First-principles data

We ran DFT-PBEsol on the (11-20) surface of rhombohedral In2NSb (R3m, rhombohedral) (slab thickness = 7.8 Å) (remark: doubtful) and found that its density of states within about 0.2 eV of the Fermi level is 0.151 states/eV per atom. We ran DFT-PBE on the (110) surface of CsCl-type MnNi (slab thickness = 4.1 Å) and found that its density of states within about 0.2 eV of the Fermi level is 0.620 states/eV per atom, its spin polarisation near the Fermi level is -28.01 % and its largest spin moment on one atom is 3.592 μB.